{"compound": "AlN (aluminium nitride)", "system": "Hf incorporated on the Al sublattice adjacent to the N vacancy (HfAl–VN), charge -1, spin 1/2, about C1 symmetry, nucleus: Al with 4 N at 1.87 to 1.90 Å, 5.3 Å from the atom with the most spin", "method": "HSE", "quadrupole coupling eQVzz/h of ²⁷Al [MHz]": -2.43, "field-gradient asymmetry η": 0.84, "net spin on the atom (in its Voronoi cell) [electrons]": 0.010, "net s spin on the atom (in its PAW sphere) [electrons]": 0.003, "net p spin on the atom (in its PAW sphere) [electrons]": 0.004, "net d spin on the atom (in its PAW sphere) [electrons]": 0.001}
{"compound": "α-aluminum(III) oxide", "space_group": "R-3c, No. 167", "system": "Si incorporated on the Al sublattice adjacent to Zr incorporated on the Al sublattice (SiAl–ZrAl), charge +1, spin 1/2, about C1 symmetry, nucleus: Al with 6 O at 1.84 to 1.98 Å, 3.57 Å from the atom with the most spin", "method": "DD-PBE0 on HSE06 geometries", "remark": "this charge is never the stable one; the sign means little, as η is near 1", "quadrupole coupling eQVzz/h of ²⁷Al [MHz]": -2.64}